DFT results

| Formula | Case | Method | Remark | Result |
|---|---|---|---|---|
| aqueous cleavage of the In-O bond of In(OH)2(H2O)-OZn(OH)(H2O)2 (a cluster model of an oxide of In, Ga, Zn or Sn, such as IGZO or ITO) by acid hydrolysis with H3O⁺ | 3 further explicit waters, etchant at 1 mol/L, hydrolysis | ωB97M-V/SMD//B3LYP-D4 | this method missed its lab check; includes the metal's uptake of water; the metal may hold too few waters; forms with a further bridge, which can be much lower, were left out | Gibbs energy of the reactant complex relative to the separated reactants (25 °C) -46.4 kJ/mol; Gibbs energy of the transition state relative to the separated reactants (In-O breaks, 25 °C) 2.2 kJ/mol; Gibbs energy of the product complex relative to the separated reactants (25 °C) -19.2 kJ/mol |
| inward diffusion of N at the Rh(111) surface | the most weakly bound atom of an adsorbed layer of 10.6 N atoms/nm² (6 per cell), with the others left on the surface, from its most stable site up to 2.15 Å deep to that 2.15 to 4.3 Å deep | rev-vdW-DF2 | not checked against measurements | overall barrier (without zero-point energy) 1.54 eV; zero-point correction to the barrier -0.02 eV; rate prefactor (300 °C) 8.2e+12 s⁻¹ |
| O vacancy in amorphous In–Ga–Zn–O with a cation ratio In:Ga:Zn of 1:4:1 | 174-atom sample no. 8 | r²SCAN | a learned potential made the glass; not checked against measurements; the RPA puts such levels lower in energy | transition level below conduction band (+2/0, between each charge's most stable site) -0.09 eV |
| *Al(CH₃)Cl₂ → *Al(CH₃)Cl + *Cl over Ru(0001) | - | r²SCAN+rVV10//rev-vdW-DF2 | the same calculation in rev-vdW-DF2 missed its lab check; the path may not begin at the reactant's pose; no saddle, as the path falls straight to the products | energy of the proposed path's top relative to the gas-phase reactant -2.69 eV |